r2SCAN+rVV10 gives orthorhombic CsKAgBr₄ (#63) a d_NN(Ag–Br) of 2.65 Å, a d_NN(K–Br) of 3.42 Å and a d_NN(Cs–Br) of 3.44 Å.
r2SCAN+rVV10 gives La6GeS4 (Cmcm) a d_NN(La–S) of 2.86 Å and a d_NN(La–Ge) of 3.05 Å.
r2SCAN+rVV10 gives triclinic CsAuI₆ (#2) a d_NN(Au–I) of 2.66 Å, a first-neighbor distance r(I–I) of 2.81 Å and a d_NN(Cs–I) of 3.82 Å.
r2SCAN+rVV10 predicts that monoclinic K₃CeTb₂S₆ (#12) has a d_NN(Tb–S) of 2.78 Å, a d_NN(Ce–S) of 2.85 Å and a d_NN(K–S) of 3.14 Å.
DFT (r2SCAN) predicts that TaNbMo2 (Fm-3m) has a d_NN(Nb–Mo) of 2.79 Å and a d_NN(Ta–Mo) of 2.79 Å.
DFT (r2SCAN) predicts that monoclinic YSc₂HfN₄ (#10) has a d_NN(Sc–N) of 2.25 Å, a d_NN(Hf–N) of 2.26 Å and a d_NN(Y–N) of 2.35 Å.
DFT (r2SCAN) gives tetragonal MgRuRh₆ (#123) a first-neighbor distance r(Rh–Rh) of 2.66 Å, a d_NN(Ru–Rh) of 2.66 Å and a d_NN(Mg–Rh) of 2.69 Å.
DFT (r2SCAN) gives monoclinic LaCdB₅O₁₀ (#14) a d_NN(B–O) of 1.35 Å, a d_NN(Cd–O) of 2.20 Å and a d_NN(La–O) of 2.44 Å.
DFT (r2SCAN) gives tetragonal AgSO₄ (#82) a d_NN(S–O) of 1.48 Å and a d_NN(Ag–O) of 2.17 Å.
DFT (r2SCAN) gives cubic TaMnRuAl (#216) a d_NN(Mn–Al) of 2.63 Å, a d_NN(Ta–Mn) of 2.63 Å and a d_NN(Ta–Ru) of 2.63 Å.
DFT (r2SCAN) predicts that monoclinic Fe₃PtP₈ (#10) has a d_NN(Fe–P) of 2.19 Å, a first-neighbor distance r(P–P) of 2.21 Å and a d_NN(Pt–P) of 2.40 Å.
DFT (r2SCAN) gives CrCo2 (Cmcm) a d_NN(Cr–Co) of 2.46 Å and a first-neighbor distance r(Co–Co) of 2.48 Å.
r2SCAN+U gives monoclinic FeTi₄(PO₄)₆ (#5) a d_NN(P–O) of 1.51 Å, a d_NN(Ti–O) of 1.86 Å and a d_NN(Fe–O) of 2.14 Å.
DFT (r2SCAN) predicts that CeCo4B4-type LuRh₄B₄ has a first-neighbor distance r(B–B) of 1.80 Å, a d_NN(Rh–B) of 2.18 Å and a d_NN(Lu–Rh) of 2.92 Å.
DFT (r2SCAN) predicts that LaNb2Ni9 (R-3m) has a first-neighbor distance r(Ni–Ni) of 2.35 Å, a d_NN(Nb–Ni) of 2.76 Å and a d_NN(La–Ni) of 2.79 Å.
DFT (r2SCAN) gives monoclinic FrAm(PO₄)₂ (#12) a d_NN(P–O) of 1.49 Å, a d_NN(Am–O) of 2.13 Å and a d_NN(Fr–O) of 3.25 Å.
DFT (r2SCAN) gives Ti3V3Sb2 (Pmm2) a first-neighbor distance r(Ti–Ti) of 2.54 Å, a d_NN(Ti–V) of 2.54 Å, a first-neighbor distance r(V–V) of 2.54 Å, a d_NN(V–Sb) of 2.83 Å and a d_NN(Ti–Sb) of 2.84 Å.
DFT (r2SCAN) predicts that LiNpF5 (C2/c) has a d_NN(Li–F) of 1.85 Å and a d_NN(Np–F) of 2.13 Å.
r2SCAN+U predicts that trigonal LiPbNpCl₆ (#163) has a d_NN(Li–Cl) of 2.61 Å, a d_NN(Np–Cl) of 2.75 Å and a d_NN(Pb–Cl) of 2.91 Å.
r2SCAN+rVV10 predicts that monoclinic Cs₂Ce₂ScS₆ (#12) has a d_NN(Sc–S) of 2.62 Å, a d_NN(Ce–S) of 2.78 Å and a d_NN(Cs–S) of 3.47 Å.
r2SCAN+rVV10 gives monoclinic Tl₃La₂ScSe₆ (#12) a d_NN(Sc–Se) of 2.75 Å, a d_NN(La–Se) of 2.99 Å and a d_NN(Tl–Se) of 3.25 Å.
r2SCAN+rVV10 predicts that triclinic C₆H₁₄Cl₃N₂NaO₈ (#2) has a d_NN(O–H) of 0.97 Å, a d_NN(N–H) of 1.02 Å, a d_NN(C–O) of 1.26 Å, a d_NN(C–N) of 1.32 Å, a first-neighbor distance r(C–C) of 1.37 Å and a d_NN(C–Cl) of 1.71 Å.
DFT (r2SCAN) gives monoclinic Ho₃NSe₃ (#15) a d_NN(Ho–N) of 2.22 Å and a d_NN(Ho–Se) of 2.80 Å.
DFT (r2SCAN) predicts that orthorhombic Nb₂VIr (#40) has a d_NN(Nb–V) of 2.49 Å, a first-neighbor distance r(Nb–Nb) of 2.53 Å and a d_NN(Nb–Ir) of 2.78 Å.